Calculated properties

* BiSbS3, sheet, -1.6% biaxial strain in its plane: DFT-LDA strain energy per atom 4.685 meV/atom, mean normal membrane stress (tension positive) -1.731 N/m
* zincblende boron monoarsenide, shear strain of +1.12% between the [001] and [110] directions: GFN1-xTB (tight binding) strain energy per atom 0.793 meV/atom, shearing stress (τ) 1.725 GPa
* monoclinic Ti2Ag5F13 (C2/m), +0.5% isotropic strain within the (001) plane: DFT (PBE) strain energy per atom 0.147 meV/atom, mean in-plane stress (negative in compression) 0.349 GPa
* trigonal ordered Sn0.375Si0.125Ge0.5 (P3m1), -1.5% isotropic strain within the (11-20) plane: DFT (PBE) (remark: doubtful) strain energy per atom 2.311 meV/atom
* tetragonal Al2YLaO6 (P4/mmm), -1.6% axial strain in the [001] direction: DFT (PBEsol) strain energy per atom 2.836 meV/atom, axial stress under uniaxial loading (tensile positive) -5.442 GPa
* orthorhombic CoRu3 (Imm2), -3% axial strain in the [010] direction: PET-OMat-S (machine-learned potential) strain energy per atom 16.47 meV/atom, axial stress under uniaxial loading (tensile positive) -13.49 GPa
* Hf3Zr4Sn (Pmm2), +4.5% uniaxial strain along [001]: MACE-MPA-0 (machine-learned potential) strain energy per atom 11.63 meV/atom, axial stress under uniaxial loading (tensile positive) 3.720 GPa
* rhombohedral ordered Cd0.5Mg0.5SnO3 (R3), +2.4% isotropic strain within the (11-20) plane: r2SCAN+D3(BJ) (remark: doubtful: it includes the strain energy of another functional's geometry) strain energy per atom 24.01 meV/atom
* orthorhombic dilithium metasilicate (Cmc2_1), -3.6% isotropic strain within the (001) plane: rigid-ion Morse (force field) strain energy per atom 15.07 meV/atom, mean in-plane stress (negative in compression) -7.160 GPa
* tetragonal InTlMg2H6 (P4/mmm), +2.4% isotropic strain within the (100) plane: DFT (PBE) strain energy per atom 2.853 meV/atom, mean in-plane stress (negative in compression) 1.549 GPa
* orthorhombic ordered In0.75Ga0.25P0.75As0.25 (Pmm2), +2.4% isotropic strain within the (001) plane: DFT (PBEsol) strain energy per atom 7.537 meV/atom, mean in-plane stress (negative in compression) 2.074 GPa
* titanium(IV) oxide(B) (C2/m), +2.4% biaxial strain in (010), no Poisson relaxation: MACE-MPA-0 (machine-learned potential) strain energy per atom 15.45 meV/atom, mean in-plane stress (negative in compression) 7.903 GPa
* cubic NbCrPbSrO6 (F-43m), -2.25% isotropic strain within the (001) plane: PET-OMat-S (machine-learned potential) strain energy per atom 14.29 meV/atom, mean in-plane stress (negative in compression) -8.257 GPa
* hexagonal AlTi2Hf2N3 (P6_3/mmc), +2% isotropic strain within the (0001) plane: r2SCAN meta-GGA (remark: doubtful) strain energy per atom 11.79 meV/atom
* rhombohedral ordered Ga0.4Al0.6P0.6As0.4 (R3m), +1.5% axial strain in the [0001] direction: DFT (PBE) strain energy per atom 2.006 meV/atom, axial stress under uniaxial loading (tensile positive) 2.026 GPa
* rhombohedral Hf4C3N (R-3m), -0.5% isotropic strain within the (0001) plane: PET-OMAD-S (machine-learned potential) strain energy per atom 0.920 meV/atom, mean in-plane stress (negative in compression) -2.447 GPa
* trigonal Fe8Mo3Ti (P3m1), -1% axial strain in the [0001] direction: EAM (force field) strain energy per atom 0.984 meV/atom, axial stress under uniaxial loading (tensile positive) -2.369 GPa
* Bi3Sb3Se2STe6, 2D sheet, +4.5% in-plane uniaxial strain perpendicular to the shortest lattice vector, other dimensions fixed: PET-OMAD-S (machine-learned potential) strain energy per atom 8.014 meV/atom, uniaxial stress (tension positive) 1.821 N/m
* hexagonal boron nitride (P-6m2), +1.5% isotropic strain within the (0001) plane: rev-vdW-DF2 strain energy per atom 12.76 meV/atom, mean in-plane stress (negative in compression) 15.20 GPa
* cubic ordered Sn0.125Si0.875 (P-43m), -1% isotropic strain within the (001) plane: optB88-vdW strain energy per atom 2.076 meV/atom, mean in-plane stress (negative in compression) -1.528 GPa
* MgZnO2 (Cm), -2.4% uniaxial strain along [010]: DFT (PBEsol) strain energy per atom 2.751 meV/atom, axial stress under uniaxial loading (tensile positive) -3.035 GPa
* TiSTe, 2D sheet, strained +1% along both in-plane axes: DFT (PBE) strain energy per atom 1.328 meV/atom, mean normal membrane stress (tension positive) 0.665 N/m
* rhombohedral Ta2AgLiO6 (R32), +3% isotropic strain within the (0001) plane: DFT (PBE) strain energy per atom 13.74 meV/atom, mean in-plane stress (negative in compression) 6.030 GPa
* L10 AuAg, -1% axial strain in the [100] direction: PET-OMat-S (machine-learned potential) strain energy per atom 0.348 meV/atom, axial stress under uniaxial loading (tensile positive) -0.690 GPa